Computed values

Crystal, System, Method, pre-kick mean O-Hf bond length to the surface [Å], Initial Bader charge of the O recoil atom [e], pre-recoil average Bader net charge of the hafnium atoms bonded to it [e]
"fluorinated monoclinic HfO2(-111), with 18.3 F per nm²", "recoil ejection of O from the surface, kick along the outward normal to the O atom, which has 4 O-Hf bonds to the surface and lies 2.94 Å below the highest atom, 1.31 nm² cell at 0 K", r2SCAN, 2.17, -1.32, 2.68